DFT results

| Formula | Space group | System | Functional | DOS near EF (about ±0.2 eV) [states/eV per atom] | Strain energy per atom [meV/atom] | Uniaxial normal stress (compression negative) [GPa] |
|---|---|---|---|---|---|---|
| ordered Hf0.5Ti0.5Se2 | Cmmm | +3% uniaxial strain along [100] | r2SCAN meta-GGA | 0.068 | 9.099 | 3.966 |